First-principles data

Q: What does GGA-PBEsol give for BiCoLa4Sb (#38)?
A: The average distance from Sb to its 16 nearest neighbors is 3.808 Å.